rutile HfO2 (P42/mnm), Nb on Hf's site by HSE => (2-/3-) triple acceptor level above the valence band 5.61 eV, (2-/3-) triple acceptor level below the conduction band 0.03 eV
CaCuRhO4 (Imma), (011) surface, ending in O over Cu2Rh by r²SCAN => work function φ 4.56 eV